Computed values

According to r2SCAN+rVV10, SiH3(NMe2) adsorbed on fluorinated monoclinic ZrO2(001), with 7.5 bridging F per nm² (coverage 0.93 per nm², intact) has a net Bader charge on the adsorbate of 0.12 e and a vacuum level shift on adsorption of -0.58 eV.

At the rev-vdW-DF2//r2SCAN+rVV10 level, the etch step SF6(g) → 2 F (each on 1 Ti) + SF4 (on 1 Ti), where the SF4 is held only through its F, with no bond from its S to the surface (SF6 breaking its S-F bond) on unpassivated TiC(100) surface (1.21 nm² slab cell) (remark: not checked against measurements) shows an adsorption energy before reaction (negative if bound) of -0.21 eV and a reaction energy (from the separated reactants to the product) of -3.03 eV.

According to rev-vdW-DF2, Ag substituting for one Si atom at a depth of 0.7 Å in Si/Ti-terminated TiSi(210) (axis convention b < c < a) (remark: this method missed its lab check on pure metals) has a substitution energy (Ag taken from solid Ag, Si returned to solid Si) of 2.34 eV and a segregation energy (from the like site 5.0 Å deep, negative if this site is favored) of -0.10 eV.

At the optB88-vdW//rev-vdW-DF2 level, the Al(N(CH$_{3}$)$_{2}$)Br$_{2}$ adsorbate on the Al-terminated ZrAl$_{3}$(110) surface (D0₂₃ structure) (remark: the same calculation in rev-vdW-DF2 missed its lab check on binding energies) shows a harmonic free energy of adsorption at 10 Pa (200 °C) of -1.31 eV, a harmonic free energy of adsorption at 10 Pa (300 °C) of -1.02 eV and a harmonic free energy of adsorption at 10 Pa (400 °C) of -0.73 eV.

According to DFT-r2SCAN, an O atom (bonded to 1 In and 2 Ga; 2.31 Å from the defect) at an O vacancy with one H 2.4 Å away (charge -1; as H on metal; the missing O was bonded to 3 In and 1 Ga; the metals nearest to the vacant site are Ga at 1.4 Å, In at 1.9 Å, In at 2.1 Å, In at 2.5 Å and Ga at 3.4 Å) in InGaZnO$_{4}$ in the amorphous phase (remark: not checked against measurements; a learned potential made the glass; it may ionize in a larger cell; metals trap two of the electrons, and in HSE06 such forms are almost never as stable as charge +1; without the cell's charged background, about 0.2 eV higher per unit of positive charge; with the core hole its sign may differ) has an initial-state O 1s binding-energy shift (relative to its element's mean in the defect-free film) of 0.35 eV and an initial-state O 1s binding-energy shift (relative to the same atom without the defect) of -0.09 eV.

At the r2SCAN on HSE06 geometries level, a defect pair of an Al-for-Ge substitution and a P-for-Ge substitution in alpha-quartz GeO$_{2}$ (space group No. 152) (charge +1, spin 1/2, about C1 symmetry, nucleus: Ge with 4 O at 1.72 to 1.83 Å, 1.83 Å from the atom with the most spin) (remark: HSE06, which gave the structure, may spread the hole too far) shows a quadrupole coupling eQVzz/h of ⁷³Ge of -36.7 MHz and a net spin on the atom (in its Voronoi cell) of -0.009 electrons.

At the r2SCAN on HSE06 geometries level, a defect pair of a P-for-Si substitution and a P-for-Si substitution in zircon-type ZrSiO$_{4}$ (charge +1, spin 1/2, about Cs symmetry, nucleus: O with 1 P at 1.55 Å and 2 Zr at 2.24 to 2.33 Å, 4.37 Å from the atom with the most spin, mean of 2 alike) (remark: this charge is never the stable one) shows a quadrupole coupling eQVzz/h of ¹⁷O of -5.34 MHz and a net spin on the atom (in its Voronoi cell) of 0.002 electrons.

At the G0W0@ωB97X-D3(BJ)//ωB97X-D3(BJ) level, gaseous ReO3Me (name: methyltrioxorhenium) (remark: not checked against measurements) shows a binding energy of occupied level 1 (counted from the highest, with levels of like energy grouped) of 12.2 eV, a binding energy of occupied level 2 (counted from the highest, with levels of like energy grouped) of 12.3 eV, a binding energy of occupied level 3 (counted from the highest, with levels of like energy grouped) of 13.4 eV, a binding energy of occupied level 4 (counted from the highest, with levels of like energy grouped) of 14.4 eV, a binding energy of occupied level 5 (counted from the highest, with levels of like energy grouped) of 15.0 eV and a binding energy of occupied level 6 (counted from the highest, with levels of like energy grouped) of 15.8 eV.

According to LAK on r2SCAN geometries, a Ga atom (bonded to 4 O; 3.70 Å from the defect) at interstitial H (charge -1; as H on metal; nearest metals Ga at 1.6 Å, Ga at 2.9 Å, In at 3.4 Å, In at 3.4 Å and Ga at 3.5 Å) in amorphous In-Ga oxide (In:Ga = 1:5) (remark: such values missed their lab check; a learned potential made the glass; usually not the lowest form at this charge) has a quadrupole coupling C_Q of ⁷¹Ga of 11.5 MHz.

At the PBE0-D3(BJ) on r2SCAN+rVV10 geometries level, the reaction Si-O + H2S → Si-SH + H-O of one molecule with one Si-O bond in Si$_{2}$N$_{2}$O glass (for one representative 1.64 Å Si–O bond, attacked Si coordinated by 1 O and 3 N, leaving O by 2 Si, Si–O–Si angle 133°) (remark: a learned potential made the glass) shows a calculated gap of the cell at Γ (before the molecule comes) of 4.96 eV and a calculated gap of the cell at Γ (with the molecule beside it, before it reacts) of 5.11 eV.

At the DFT-PBEsol level, the band of the Ir-C stretch of CH2 bonded to C and Ir (one mode per cell) at the reacting site after the step ZnEt2 → ZnEt* + Et* on bare Ir(111) (1.0 nm² cell) (remark: the product may have lower forms) shows a mean length of the stretching bonds of 2.118 Å.

According to DFT-PBEsol, a freestanding 1.19 nm thick membrane with (0001) surface orientation, made of hexagonal Co (space group No. 194) (slab of 6 atomic layers, ordered N adlayer (9.6 atoms/nm²) on the top surface) (remark: this method missed its lab check on elements' work functions) has a work function (mean of the top and bottom faces) of 5.61 eV.